When the (10-10) face of β-Si3N4, initially adsorbate-free, following HBr uptake of 6.8 molecules/nm² (surface area of 1.32 nm² per cell) is calculated with r2SCAN+rVV10 (remark: a rebuilt layer, which a real surface needn't reach; from a provisional projection), the mean Br-Si ICOHP (added Br bonded to 1 Si) is -6.41 eV and the mean Br-Si bond order ICOBI (added Br bonded to 1 Si) is 0.86.